* BiAmO<sub>2</sub>Cl<sub>2</sub> in P4mm, tetragonal: r²SCAN absolute local spin moment on Am including SOC 5.29 μB, net μ<sub>spin</sub> (SOC) 5.84 μB per formula unit
* MnNi<sub>3</sub>Pt<sub>4</sub> in Pmma, orthorhombic: r²SCAN absolute local spin moment on Mn including SOC 3.87 μB, absolute local spin moment on Ni including SOC 0.97 μB, absolute local spin moment on Pt including SOC 0.33 μB, net μ<sub>spin</sub> (SOC) 7.91 μB per formula unit
* CrHfSe<sub>4</sub> in C2/m, monoclinic: r2SCAN+rVV10 absolute local spin moment on Cr including SOC 2.75 μB, net μ<sub>spin</sub> (SOC) 2.52 μB per formula unit
* CoIrPt14 in Amm2: r²SCAN absolute local spin moment on Co including SOC 2.36 μB, absolute local spin moment on Ir including SOC 0.48 μB, net μ<sub>spin</sub> (SOC) 5.01 μB per formula unit
* FrCeZnTe3 in Cmcm: r2SCAN+rVV10 absolute local spin moment on Ce including SOC 1.04 μB
* La2CoIr3Si4 in P-4m2: r²SCAN absolute local spin moment on Co including SOC 1.02 μB
* Na<sub>3</sub>CeU<sub>2</sub>Se<sub>6</sub> in C2/m, monoclinic: r2SCAN+rVV10 absolute local spin moment on Ce including SOC 1.09 μB, absolute local spin moment on U including SOC 2.50 μB, net μ<sub>spin</sub> (SOC) 6.77 μB per formula unit
* cubic PbEu₃N in Pm3̄m: r2SCAN+rVV10 absolute local spin moment on Eu including SOC 6.51 μB, absolute local spin moment on Pb including SOC 0.15 μB, absolute local spin moment on N including SOC 0.30 μB, net μ<sub>spin</sub> (SOC) 20.07 μB per formula unit
* CsMnI<sub>2</sub>Br in I4cm, tetragonal: r2SCAN+U+rVV10 absolute local spin moment on Mn including SOC 4.41 μB
* Ca<sub>2</sub>Rh<sub>3</sub>Ir in R-3m, rhombohedral: r²SCAN absolute local spin moment on Rh including SOC 0.20 μB, absolute local spin moment on Ir including SOC 0.28 μB, net μ<sub>spin</sub> (SOC) 0.83 μB per formula unit
* Fe<sub>6</sub>RhPt<sub>5</sub> in Immm, orthorhombic: r²SCAN absolute local spin moment on Fe including SOC 3.29 μB, absolute local spin moment on Rh including SOC 0.79 μB, absolute local spin moment on Pt including SOC 0.41 μB, net μ<sub>spin</sub> (SOC) 21.78 μB per formula unit
* HfCoRu<sub>2</sub>B in P4/mmm, tetragonal: r²SCAN absolute local spin moment on Co including SOC 1.23 μB